Simulation summary

DFT-r2SCAN predicts that crystalline Tc$_{3}$Ir on an a-Al$_{2}$O$_{3}$ substrate, with 2 interfacial O atoms per nm² (remark: a learned potential made the glass; this method failed its lab check) has an EWF of 4.965 eV.
DFT-r2SCAN predicts that AlPb on an a-SiO$_{2}$ substrate (remark: a learned potential made the glass) has an EWF of 3.830 eV, an electrode work function (WF) after interface cleavage of 3.832 eV and a rigid work of separation of 0.175 J/m².
DFT-r2SCAN gives largely disordered Ni$_{3}$Hf on an a-HfO$_{2}$ substrate, with 4.5 interfacial O atoms per nm² (remark: a learned potential made the glass; this method failed its lab check) an EWF of 4.032 eV.
DFT-r2SCAN gives crystalline Mo$_{3}$TaN$_{4}$ on an a-HfO$_{2}$ substrate, with 7 interfacial O atoms per nm² (remark: a learned potential made the glass; this method failed its lab check) an EWF of 5.532 eV.
DFT-r2SCAN gives crystalline HfNb on an a-HfO$_{2}$ substrate, with 2 interfacial O atoms per nm² (remark: a learned potential made the glass; this method failed its lab check) an EWF of 3.702 eV.
DFT-r2SCAN predicts that Ga$_{3}$Al on an a-HfO$_{2}$ substrate (remark: a learned potential made the glass; this method failed a lab check: effective work function on HfO₂) has an EWF of 3.694 eV.
DFT-r2SCAN predicts that crystalline Mo$_{3}$TiN$_{4}$ on an a-ZrO$_{2}$ substrate, with 2 interfacial O atoms per nm² (remark: a learned potential made the glass; this method failed its lab check) has an EWF of 4.315 eV.
DFT-r2SCAN predicts that crystalline Hf$_{3}$ScN$_{4}$ on an a-Al$_{2}$O$_{3}$ substrate, with 4.5 interfacial O atoms per nm² (remark: a learned potential made the glass; this method failed its lab check) has an EWF of 4.221 eV.
DFT-r2SCAN gives Pt$_{3}$Hf on an a-HfO$_{2}$ substrate (remark: a learned potential made the glass; this method failed a lab check: effective work function on HfO₂) an EWF of 4.511 eV.
DFT-r2SCAN predicts that crystalline MoTiC$_{2}$ on an a-ZrO$_{2}$ substrate, with 4.5 interfacial O atoms per nm² (remark: a learned potential made the glass; this method failed its lab check) has an EWF of 3.978 eV.
DFT-r2SCAN predicts that crystalline Nb$_{3}$AlN$_{4}$ on an a-ZrO$_{2}$ substrate (remark: a learned potential made the glass; this method failed its lab check) has an EWF of 3.771 eV.
DFT-r2SCAN predicts that Ru$_{3}$W on an a-Al$_{2}$O$_{3}$ substrate (remark: a learned potential made the glass; this method failed a lab check: effective work function on HfO₂) has an EWF of 4.469 eV.
DFT-r2SCAN predicts that largely disordered Ta3La on amorphous HfO2 with 7 O/nm² between them (remark: a learned potential made the glass; this method failed its lab check) has an EWF of 3.562 eV.
DFT-r2SCAN predicts that MoNi on an a-Al$_{2}$O$_{3}$ substrate (remark: a learned potential made the glass; this method failed a lab check: effective work function on HfO₂) has an EWF of 4.348 eV.
DFT-r2SCAN gives largely disordered Mg on amorphous HfO2 with 4.5 O/nm² between them (remark: a learned potential made the glass; this method failed its lab check) an EWF of 3.272 eV.
DFT-r2SCAN predicts that largely disordered Hf$_{3}$La on an a-HfO$_{2}$ substrate, with 4.5 interfacial O atoms per nm² (remark: a learned potential made the glass; this method failed its lab check) has an EWF of 3.309 eV.
DFT-r2SCAN gives largely disordered MoTl on an a-ZrO$_{2}$ substrate, with 2 interfacial O atoms per nm² (remark: a learned potential made the glass; this method failed its lab check) an EWF of 4.237 eV.
DFT-r2SCAN gives crystalline Ti$_{3}$MoC$_{4}$ on an a-HfO$_{2}$ substrate, with 4.5 interfacial O atoms per nm² (remark: a learned potential made the glass; this method failed its lab check) an EWF of 3.888 eV.
DFT-r2SCAN predicts that crystalline Mo$_{3}$YN$_{4}$ on an a-ZrO$_{2}$ substrate, with 2 interfacial O atoms per nm² (remark: a learned potential made the glass; this method failed its lab check) has an EWF of 4.127 eV.
DFT-r2SCAN predicts that La$_{3}$Ir on an a-SiO$_{2}$ substrate (remark: a learned potential made the glass) has an EWF of 2.935 eV and an electrode work function (WF) after interface cleavage of 2.584 eV.
DFT-r2SCAN predicts that Cd$_{3}$Zr on an a-HfO$_{2}$ substrate (remark: a learned potential made the glass; this method failed a lab check: effective work function on HfO₂) has an EWF of 3.694 eV.
DFT-r2SCAN gives crystalline RuTi on amorphous ZrO2 with 4.5 O/nm² between them (remark: a learned potential made the glass; this method failed its lab check) an EWF of 3.856 eV.
DFT-r2SCAN predicts that crystalline Zr$_{3}$Nb on an a-HfSiO$_{4}$ substrate, with 7 interfacial O atoms per nm² (remark: a learned potential made the glass; this method failed its lab check) has an EWF of 4.067 eV.
DFT-r2SCAN gives largely disordered Al$_{3}$Ta on an a-HfO$_{2}$ substrate, with 7 interfacial O atoms per nm² (remark: a learned potential made the glass; this method failed its lab check) an EWF of 3.461 eV.